{"formula": "Ag1 As1 Cu1 O4", "sg": "I-4", "case": "[100]–[001] shear strain: +4.5%", "xc": "SevenNet-0 (machine-learned potential)", "lowest optical phonon frequency at Γ (imaginary shown as negative) [cm^-1]": 20.67}
{"formula": "GaAl2BSb4", "sg": "Pmm2", "xc": "r2SCAN meta-GGA", "lowest optical phonon frequency at Γ (imaginary shown as negative) [cm^-1]": 55.39, "lattice thermal conductivity at 300 K, averaged over x, y and z [W/m·K]": 27.68, "direction-averaged lattice contribution to the thermal conductivity at 300 K with every element isotopically pure [W/m·K]": 28.45}
{"formula": "RbNa2As (rubidium sodium arsenide)", "sg": "Fm-3m", "xc": "DFT (PBEsol)", "lowest optical phonon frequency at Γ (imaginary shown as negative) [cm^-1]": 79.65}
{"formula": "CaSnCl4", "sg": "C2/m", "xc": "rVV10", "lowest optical phonon frequency at Γ (imaginary shown as negative) [cm^-1]": 35.33}